Computed values

a regular Hf-O bond near the interface of amorphous HfO2 on amorphous In2O3, 2.0 Å into the amorphous HfO2 from interface 1, total charge 0, reaction: Hf-O + H2 → Hf-H + H-O
functional: HSE06 + transition-state theory with a kT/h prefactor
remark: one path at one site in one model; may include a change elsewhere in the stack; not checked against measurements
log10(kf/s⁻¹) with zero-point energy correction at 125 °C: 2.8
log10(kf/s⁻¹) with zero-point energy correction at 400 °C: 7.2
log10 of the ZPE-corrected reverse rate constant in s⁻¹ at 125 °C: 7.1
log10 of the ZPE-corrected reverse rate constant in s⁻¹ at 400 °C: 9.7

unsaturated Si bond with three Si back-bonds near the SiO₂/Si₀.₇₅Ge₀.₂₅(001) interface, Si₀.₇₅Ge₀.₂₅ being strained to Si, 0.8 Å into the Si0.75Ge0.25 from interface 2, total charge -1, reaction: Si-H + H in a bond of the channel → bare Si + H2
functional: HSE06 + transition-state theory with a kT/h prefactor
remark: one path at one site in one model; the bonds that change differ from those named; the reactants have a lower arrangement; this method missed its lab check
log10(kf/s⁻¹) with zero-point energy correction at 125 °C: 3.4
log10(kf/s⁻¹) with zero-point energy correction at 400 °C: 7.5